First-principles data

a-Ga-Sn-Zn-O (Ga:Sn:Zn = 1:2:4) containing an H_i defect was studied in HISS (remark: a learned potential made the glass; not checked against measurements), where its standard deviation among sites of the energy of the hydroxyl form with two neighbouring trapped electrons minus that of the hydride form in the -1 charge state equals 0.47 eV. Within TASK, the Ga interstitial at the a-SiO2/a-InGaZnO4 interface, structural model 2 (0.5 Å into the amorphous InGaZnO4 from interface 2, bonded to 5 O at charge +3, bonded to 1 In + 3 O at charge +1) (remark: one site in one model; a metastable level in HSE06; includes a wider rearrangement of the stack; the defect moves or rebonds away from this site; not converged with the cell's size; the same calculation in HSE06 missed its lab check) is found to have a (+2/+1) charge transition level above the VBM of amorphous InGaZnO4 of 1.28 eV. An ordered monolayer of the thiol C11H24OS (R-SH → RS* + ½ H2, R = 11-hydroxyundecyl) on pristine Au(111) (molecules packed at 5.49 per nm², 2 to a cell) was studied in rev-vdW-DF2 (remark: this kind of calculation missed its lab check; without the metal adatoms that real thiolates bind; such tilts were far too large; without the herringbone reconstruction), where its average tail tilt angle from the surface normal equals 22.5 deg. Within DD-r2SCAN, an As atom occupying an Al lattice site (As_Al) in alpha-Al2O3 (spin state with total moment 1 μB for defect charge +1 and 0 μB for defect charge 0) (remark: one charge is never the lowest (negative U); from an extrapolated curve; such barriers missed their lab check, and real ones can be far lower) is found to have a classical electron capture barrier at charge +1 from the configuration coordinate diagram of 1.94 eV. Si3H8* → SiH3SiHSiH3* + H* on Co/Si-terminated CoSi(100) with 0.6 iPr-dad per nm² (1.56 nm² cell, iPr-dad: 1,4-diisopropyl-1,4-diazabutadiene) was studied in rev-vdW-DF2 (remark: this method missed its lab check on clean surfaces' barriers; an adsorbate has partly split; an adsorbed state may be short-lived; it may split as it lands), where its reaction barrier measured from the adsorbed reactant equals 0.30 eV. Within PBEsol ΔSCF on HSE06 geometries, an Al atom (bonded to 5 O at 1.81 to 2.05 Å; 1.8 Å from the defect's centre; 1.7 Å into the amorphous Al2O3 from the interface) at an O vacancy (charge +1; spin moment 1 μB; 0.1 Å into the amorphous Al2O3 from the interface) in a stack of amorphous ZrO2 on an amorphous Al2O3 substrate (remark: atoms' shifts narrowly missed their lab check; one small model of the interface; the mean of any spin-split line; atoms move off their sites; the defect has rebonded away from its first site; the frozen core made Al's shifts 12% off in test molecules) is found to have a ΔEB(Al 2p) referenced to the average line position inside the a-Al2O3 layer without the defect of 0.43 eV. Within r2SCAN meta-GGA, a Ti-site vacancy (V_Ti) in tetragonal SrTiO3 (M_tot = 0 μ_B at q = -2, M_tot = 1 μ_B at q = -3, metastable state at q = -2) (remark: one charge is never the lowest (negative U); one vibration describes it poorly; depends on the cell's size; may include a distortion of the host itself; from an extrapolated curve; such barriers missed their lab check, and real ones can be far lower) is found to have a classical electron capture barrier at charge -2 from the configuration coordinate diagram of 0.32 eV, a Marcus barrier for conduction-band electron capture by the -2 charge state of 0.18 eV, a classical hole capture barrier at charge -3 from the configuration coordinate diagram of 0.58 eV and a Marcus barrier for hole capture in charge state -3 of 0.56 eV. Decohesion at a (0001) layer of iridium atoms substituting for ruthenium in Ru (No. 194) (3.95 Ir atoms/nm² (1 per 4 primitive surface cells), charge-neutral supercell, cleaved between atomic layers 2.13 Å apart) was studied in RPBE on rescaled r2SCAN geometries (remark: not checked against measurements), where its rigid ΔW_sep per Ir atom (doped minus pure crystal) equals -0.26 eV, its rigid-block cohesive strength estimated at the separation of maximum traction in r2SCAN equals 34.6 GPa and its relative change in maximum cleavage stress with respect to the pristine crystal, estimated at the separation where the r²SCAN traction peaks equals -0.8 %. Within PBE0-D3(BJ)/SMD//B3LYP-D4 with no outer waters, the aqueous conversion of [WO(C2O4)3]²⁻ (pentagonal bipyramidal, singlet, ligand bound by 6 carboxyl O) to [WO(C2HO4)(C2O4)2(OH)]²⁻ (pentagonal bipyramidal, singlet, ligand bound by 5 carboxyl O, protonated at carboxyl O) (balanced by liquid water; ligand, in any protonation state: oxalate) (remark: not checked against measurements) is found to have a standard Gibbs energy change at 25 °C of 26.8 kJ/mol. Within r2SCAN-D4/SMD//B3LYP-D4, the aqueous cleavage of the Sn-O bond of Sn(CH3)(OH)2-OSn(OH)2CH3 (a cluster model of a tin-oxo resist) by HO2⁻ (keeping its O-O bond) (3 further explicit waters, etchant at 1 mol/L, a path on which the metal first binds the new group) (remark: this method missed its lab check; a lower path may exist; the metal has fewer neighbors than in many solids, so may react far more easily than its film; the metal may hold too few waters; ωB97M-V's barriers on metals are below measured ones; forms with a further bridge, which can be much lower, were left out) is found to have a Gibbs free energy of activation ΔG‡ at 25 °C for the greatest climb from the reactants or any previously reached minimum of 24.2 kJ/mol and a log10 of the reaction rate per bond in 1/s from the Eyring equation at 25 °C with 1 M etchant of 8.6. Pt at an interstitial site (Pt_i) in ZB GaAs (most favourable atomic arrangement for each defect charge) was studied in DD-r2SCAN, where its minimum eigenvalue of the elastic dipole tensor P(q = +1), electron chemical potential at the VBM (positive for a defect that expands the host) equals 7.7 eV, its P2 (principal elastic dipole components ordered P1 ≤ P2 ≤ P3, positive = expansive), q = +1, EF = E_VBM equals 9.1 eV and its highest principal component of the elastic dipole tensor, P_max (charge state +1, Fermi level at the valence band maximum, positive for expansion of the host) equals 12.4 eV. Within r2SCAN+rVV10, CoCp2 adsorbed on Si(111), with one Cl on each top Si atom (non-dissociative adsorption, θ = 0.87 nm⁻²) (remark: the gap nearly closes, so it's sensitive to the cell and method) is found to have a minimum nonbonded H(ads)···Cl(surf) distance of 2.81 angstrom, a maximum change in Co–C bond length upon adsorption of -0.068 angstrom and a largest Δd(C-C) on adsorption of 0.025 angstrom. the gas-phase dissociation Co(vtms)(CO)2(NO)⁺ → Co(vtms)(CO)2 + NO⁺ (vtms: vinyltrimethylsilane) was studied in ωB97M-V//ωB97X-D3(BJ) (remark: not checked against measurements; spin-contaminated), where its E_diss at 0 K equals 3.60 eV. Within r2SCAN meta-GGA, Y,Gd-codoped polar orthorhombic (Pca2_1) ZrO2 with Y on 3.12% and Gd on 3.12% of the cation sites and compensating vacancies on 1.56% of the O sites (zero stress, one Zr30YGdO63 special quasirandom structure (SQS)) is found to have a mean strain-clamped static permittivity, electronic plus ionic of 26.1, a static relative permittivity εr along the long axis a at constant strain of 21.8, an ε22^S (static) of 27.5 and an εc at fixed strain (static, polar axis) of 29.1. Cleavage along the (110) plane of NiSi (No. 62) (MnP-type lattice (b shortest, c longest axis), corrugated cut interlocking by 0.40 Å, Si-terminated on both faces) was studied in PBEsol on rescaled r2SCAN geometries (remark: not checked against measurements; this cut was chosen for its relaxed work, and a flat one may break fewer bonds), where its unrelaxed cleavage energy (total for both faces) equals 4.97 J m-2 and its rigid-block cohesive strength estimated at the separation of maximum traction in r2SCAN equals 30.0 GPa. Within TASK, interstitial O near the interface of Al2O3 on GaN(0001) (0.0 Å into the GaN from interface 2, the N face, (000-1), of GaN against Al2O3, bonded to 3 Ga at charge +2, bonded to 3 Al at charge -2) (remark: one site in one model; not converged with the cell's size; its depth differs with its charge; the same calculation in HSE06 missed its lab check) is found to have an effective Hubbard correlation energy U of the defect at charge -1 of -1.18 eV. A Pt atom occupying a Sn lattice site (Pt_Sn) in cassiterite (SnO2) was studied in r2SCAN meta-GGA (remark: this charge state isn't settled), where its platinum Bader net charge at a total defect charge of +2 equals 1.96 e, its platinum Bader net charge at a total defect charge of +1 equals 1.89 e and its platinum Bader net charge at a total defect charge of 0 equals 1.71 e. Within rev-vdW-DF2//r2SCAN+rVV10, the reaction HF(g) → HF(surface, split or whole) on HF/β-Si3N4(0001) (reconstructed, initially bare, HF coverage 6.0 nm⁻²) (periodic surface cell, 1.50 nm² in area) (remark: not checked against measurements; a rebuilt layer, which a real surface needn't reach; its edge-sharing tetrahedra may be unusually reactive) is found to have a cumulative average reaction energy up to this coverage, starting from zero of -3.82 eV and an average reaction energy from 4.7 per nm² to this coverage of -4.06 eV. Migration of the Au interstitial in MgO (No. 225) (path: the lowest for long-range travel, charge -1) was studied in r2SCAN meta-GGA (remark: a rival form or path lies close; not checked against measurements), where its minimum eigenvalue of ΔPij = Pij(saddle) − ⟨Pij(ground state)⟩, averaged over orientations, P being the elastic dipole tensor (positive for expansion) equals -16.8 eV, its second-largest eigenvalue of the migration dipole tensor P_sad − ⟨Pgs⟩, ground state averaged over its orientations, positive sign for dilation equals 5.9 eV and its largest principal value of the saddle-point elastic dipole tensor relative to the orientationally averaged ground-state dipole tensor (positive for lattice expansion) equals 14.8 eV. CH2OH(ads) → CH2(ads) + OH(ads) on mixed-terminated (Co/Si) CoSi2(110) was studied in RPBE//rev-vdW-DF2 (remark: not checked against measurements), where its ΔE of reaction with adsorbates at infinite separation equals -1.41 eV. the third transition state in the aqueous cleavage of the Si-N bond of Si(OSiH3)(NH2)2-NHSiH3 (a cluster model of silicon oxynitride) by OH⁻ with N(CH3)4⁺ (3 further explicit waters, etchant at 1 mol/L, its parts already together, associative path; at this point: Si-N breaks) was studied in ωB97M-V/SMD//B3LYP-D4, where its Wiberg bond index of the Si–N bond to the leaving group equals 0.17, its central Si atomic charge (IAO) equals 1.79 e and its q_IAO(leaving N) equals -0.99 e. A Ru atom occupying a Mo lattice site (Ru_Mo) in Mo3Si (No. 223) was studied in RPBE on r2SCAN geometries (remark: not checked against measurements), where its solution energy of Ru relative to bulk Ru and bulk Mo equals 0.50 eV. P occupying a lattice site of Si with additional H near the interface between a film of Si4O5N2 and its Si(001) substrate (distance from interface 1 into the Si: 7.7 Å) was studied in r2SCAN meta-GGA (remark: one site in one model; a metastable level in HSE06; its depth differs with its charge; the same calculation in HSE06 missed its lab check), where its (+2/+1) charge transition level above the Si VBM equals 0.16 eV. Within HSE06 hybrid DFT, Pt at an interstitial site (Pt_i) in rhombohedral Bi2Te3 (remark: this charge state isn't settled) is found to have a d_min(Pt–Te), q = +4 of 2.74 angstrom, a d_min(Pt–Te), q = +3 of 2.75 angstrom and a d_min(Pt–Te), q = 0 of 2.56 angstrom.